Simulation summary

At the HSE06 level, ZnSnAsP [Cc, no. 9] shows a calculated least direct gap of 1.21 eV.